Calculated properties

Compound	Space group	Functional	Result
CdPtTe₂Cl₂	P-3m1	r2SCAN+rVV10	shear modulus 15 GPa; Young's modulus 38 GPa
NiGa₁₂O₁₉	C2/m	HSE	calculated band gap 3.01 eV